Simulation summary

formula, symmetry, case, theory, remark, result
alpha-Al2O3, "R-3c, no. 167", "Br replacing O (Br(O)), net spin 1 μB at charge +2 and 0 μB at charge +1, in a metastable form at charge +1", DFT-r2SCAN, one charge is never the lowest (negative U); such values missed their lab check, "relaxation energy (charge +2, from the geometry of charge +1) 0.80 eV; Huang Rhys factor (charge +2, from the geometry of charge +1) 14; effective phonon energy (charge +2, along the +2/+1 configuration coordinate) 39 meV; relaxation energy (charge +1, from the geometry of charge +2) 1.06 eV; Huang Rhys factor (charge +1, from the geometry of charge +2) 18; effective phonon energy (charge +1, along the +2/+1 configuration coordinate) 47 meV"
monoclinic InGaZnO4, "P2/m, no. 10", "Sn replacing Ga paired with H at an interstitial site (Sn(Ga)–H(i)), with its cations ordered, net spin 1 μB at charge +1 and 0 μB at charge 0, in a metastable form at charge +1", HISS, one charge is never the lowest (negative U); the pair isn't bound at some charges; such values missed their lab check, "relaxation energy (charge +1, from the geometry of charge 0) 1.38 eV; relaxation energy (charge 0, from the geometry of charge +1) 2.00 eV"
monoclinic HfO2, P21/c, "vanadium (V, which isn't a vacancy) on Hf's site, net spin 1 μB at charge 0 and 2 μB at charge -1", DFT-r2SCAN, such values missed their lab check, "relaxation energy (charge 0, from the geometry of charge -1) 0.94 eV; Huang Rhys factor (charge 0, from the geometry of charge -1) 19; effective phonon energy (charge 0, along the 0/-1 configuration coordinate) 41 meV; relaxation energy (charge -1, from the geometry of charge 0) 1.05 eV; Huang Rhys factor (charge -1, from the geometry of charge 0) 22; effective phonon energy (charge -1, along the 0/-1 configuration coordinate) 41 meV"
beta-Si3N4, -, "Ag replacing Si (Ag(Si)), net spin 3 μB at charge 0 and 2 μB at charge -1", HISS, such values missed their lab check, "relaxation energy (charge 0, from the geometry of charge -1) 0.69 eV; Huang Rhys factor (charge 0, from the geometry of charge -1) 8.6; effective phonon energy (charge 0, along the 0/-1 configuration coordinate) 69 meV; relaxation energy (charge -1, from the geometry of charge 0) 0.78 eV; Huang Rhys factor (charge -1, from the geometry of charge 0) 8.8; effective phonon energy (charge -1, along the 0/-1 configuration coordinate) 78 meV"
4H-SiC, -, "H at an interstitial site paired with H at an interstitial site (H(i)–H(i)), net spin 1 μB at charge -1 and 0 μB at charge -2", HISS, one charge is never the lowest (negative U); the pair isn't bound at some charges; such values missed their lab check, "relaxation energy (charge -1, from the geometry of charge -2) 0.75 eV; Huang Rhys factor (charge -1, from the geometry of charge -2) 11; effective phonon energy (charge -1, along the -1/-2 configuration coordinate) 67 meV; relaxation energy (charge -2, from the geometry of charge -1) 0.90 eV; Huang Rhys factor (charge -2, from the geometry of charge -1) 11; effective phonon energy (charge -2, along the -1/-2 configuration coordinate) 76 meV"
wurtzite GaN, -, "Au at an interstitial site (Au(i)), net spin 0 μB at charge +1 and 1 μB at charge 0, in a metastable form at charge +1", DD-r²SCAN, from an extrapolated curve; such values missed their lab check, "relaxation energy (charge 0, from the geometry of charge +1) 1.24 eV"
alpha-quartz SiO2, "P3_221, no. 154", "Pd replacing Si (Pd(Si)), net spin 1 μB at charge +1 and 2 μB at charge 0", DFT-r2SCAN, the spin is unsure; a lower state was found; from an extrapolated curve; such values missed their lab check, "relaxation energy (charge +1, from the geometry of charge 0) 0.80 eV; Huang Rhys factor (charge +1, from the geometry of charge 0) 27"
β-Ga2O3, C2/m, "vacancy of O next to a vacancy of O, on the O site with 3 Ga neighbours at a mean 1.87 Å and the O site with 3 Ga neighbours at a mean 1.87 Å, net spin 1 μB at charge +1 and 0 μB at charge 0, in a metastable form at charge +1", HISS, one charge is never the lowest (negative U); such values missed their lab check, "relaxation energy (charge +1, from the geometry of charge 0) 1.41 eV; Huang Rhys factor (charge +1, from the geometry of charge 0) 46; effective phonon energy (charge +1, along the +1/0 configuration coordinate) 26 meV; relaxation energy (charge 0, from the geometry of charge +1) 1.57 eV; Huang Rhys factor (charge 0, from the geometry of charge +1) 43; effective phonon energy (charge 0, along the +1/0 configuration coordinate) 33 meV"
diamond-cubic Ge, -, "vanadium at an interstitial site, net spin 3 μB at charge +2 and 4 μB at charge +1", DD-r²SCAN, such values missed their lab check, "relaxation energy (charge +2, from the geometry of charge +1) 0.01 eV; Huang Rhys factor (charge +2, from the geometry of charge +1) 0.89; effective phonon energy (charge +2, along the +2/+1 configuration coordinate) 17 meV; relaxation energy (charge +1, from the geometry of charge +2) 0.01 eV; Huang Rhys factor (charge +1, from the geometry of charge +2) 0.86; effective phonon energy (charge +1, along the +2/+1 configuration coordinate) 17 meV"
zinc-blende GaAs, F-43m, "P on Ga's site, net spin 0 μB at charge +2 and 1 μB at charge +1", DFT-HSE06, such values missed their lab check, "relaxation energy (charge +2, from the geometry of charge +1) 0.19 eV; Huang Rhys factor (charge +2, from the geometry of charge +1) 9.9; effective phonon energy (charge +2, along the +2/+1 configuration coordinate) 19 meV; relaxation energy (charge +1, from the geometry of charge +2) 0.19 eV; Huang Rhys factor (charge +1, from the geometry of charge +2) 9.9; effective phonon energy (charge +1, along the +2/+1 configuration coordinate) 18 meV"
monoclinic ZrO2, -, "Si replacing Zr (Si(Zr)), net spin 1 μB at charge -1 and 0 μB at charge -2", HISS, a lower electronic state was found; such values missed their lab check, "relaxation energy (charge -1, from the geometry of charge -2) 1.33 eV; Huang Rhys factor (charge -1, from the geometry of charge -2) 22; effective phonon energy (charge -1, along the -1/-2 configuration coordinate) 55 meV; relaxation energy (charge -2, from the geometry of charge -1) 1.07 eV; Huang Rhys factor (charge -2, from the geometry of charge -1) 20; effective phonon energy (charge -2, along the -1/-2 configuration coordinate) 49 meV"
diamond cubic Si, -, "Sn at a substitutional site paired with H at an interstitial site (Sn(Si)–H(i)), net spin 0 μB at charge +1 and 1 μB at charge 0, in a metastable form at charge +1", DD-r²SCAN, one charge is never the lowest (negative U); such values missed their lab check, "relaxation energy (charge +1, from the geometry of charge 0) 0.08 eV; Huang Rhys factor (charge +1, from the geometry of charge 0) 5.4; effective phonon energy (charge +1, along the +1/0 configuration coordinate) 15 meV; relaxation energy (charge 0, from the geometry of charge +1) 0.10 eV; Huang Rhys factor (charge 0, from the geometry of charge +1) 5.9; effective phonon energy (charge 0, along the +1/0 configuration coordinate) 17 meV"